DFT results

crystal & functional & remark & film's out-of-plane static permittivity \\
\hline
film of hexagonal BN(0001) on cubic Au(111) & r2SCAN+rVV10 & this method missed its lab check & 3.26 \\
film of trigonal Mg(OH)$_{2}$(0001) on tetragonal RuO$_{2}$(101) & r2SCAN+rVV10 & this method missed its lab check & 4.20 \\
film of cubic SrF$_{2}$(111) on cubic TiN(100) & r2SCAN+rVV10 & this method missed its lab check & 6.39 \\
film of SiO$_{2}$(001) [P4$_{1}$2$_{1}$2] on cubic Nb(100) & r2SCAN+rVV10 & carriers leaked into the film; this method missed its lab check & 3.88 \\
film of cubic BN(110) on cubic FeCo(110) & r2SCAN+rVV10 & this method missed its lab check & 7.14 \\
film of cubic LaAlO$_{3}$(110) (distorted by relaxation) on cubic Mo(110) & r2SCAN+rVV10 & this method missed its lab check & 27.5 \\
Fd-3m MgAl2O4(100) on Fm-3m Au(100) & r2SCAN+rVV10 & this method missed its lab check & 7.97 \\
film of cubic La$_{2}$Hf$_{2}$O$_{7}$(110) on cubic Ag(111) & r2SCAN+rVV10 & this method missed its lab check & 25.1 \\